Sr6Zn5Al (Cmmm) by r2SCAN+D3(BJ)-ATM => formation energy from the elements -0.15 eV atom⁻¹
hexagonal Sc4GaC2Sb (No. 187) by vdW-DF3-opt2 (remark: doubtful: it includes the strain energy of another functional's geometry) => formation energy from the elements -0.73 eV atom⁻¹
tetragonal Fe3Co2Pt7Ni2 (No. 123) by vdW-DF-cx (remark: doubtful: it includes the strain energy of another functional's geometry) => formation energy from the elements -0.13 eV atom⁻¹
hexagonal Ag12Al5Ga (No. 189) by r²SCAN => formation energy from the elements -0.05 eV atom⁻¹
triclinic Y6PbGe3Si4 (No. 1) by GGA-PBEsol => formation energy from the elements -0.77 eV atom⁻¹
WAlO4 (P21/c) by GGA-PBEsol => formation energy from the elements -2.43 eV atom⁻¹
hexagonal UPtGa (No. 189) by GGA-PBEsol => formation energy from the elements -0.54 eV atom⁻¹
orthorhombic ordered ZnS0.5Se0.5 (No. 31) by LDA => formation energy from the elements -0.78 eV atom⁻¹
Co2Pd2PtMn4 (C2/m) by GGA-PBEsol => formation energy from the elements 0.07 eV atom⁻¹
orthorhombic Nb2CuSi2 (No. 71) by GGA-PBEsol => formation energy from the elements -0.58 eV atom⁻¹
triclinic GeCr2VSe4S2 (No. 1) by GGA-PBEsol => formation energy from the elements -0.50 eV atom⁻¹
Sr2Cu3O5 (Immm) by LDA => formation energy from the elements -1.90 eV atom⁻¹